Simulation summary

We ran r²SCAN ΔSCF on HSE06 geometries on an In atom (bonded to 4 O at 2.06 to 2.35 Å and 1 In at 2.82 Å; 2.0 Å from the defect's centre; 3.8 Å into the amorphous In3GaZn2O8 from the interface) at an O vacancy (charge 0; 4.0 Å into the amorphous In3GaZn2O8 from the interface) in a stack of amorphous HfO2/amorphous In3GaZn2O8 heterostructure (remark: atoms' shifts narrowly missed their lab check; one small model of the interface; includes a wider rearrangement of the stack; atoms move off their sites; the defect has rebonded away from its first site) and found that its In 3d chemical shift from the average binding energy in the bulk-like region of the amorphous In3GaZn2O8 in the absence of the defect is -0.10 eV.